DFT results

1. Zn2AsBr (11-20) surface (space group #160), t_film = 4.0 Å: DFT-LDA CBM depth below vacuum 3.61 eV
2. BaHgO2 (11-20) surface (space group #166), t_film = 6.3 Å: HSE06@PBE CBM depth below vacuum 1.71 eV
3. BiSbTe3, neutral Sb on the Bi site in a sheet, 35-atom host supercell: DFT (PBE) CBM depth below vacuum 4.48 eV
4. monoclinic silver telluride (010) surface, t_film = 4.5 Å: r2SCAN+D4 CBM depth below vacuum 3.83 eV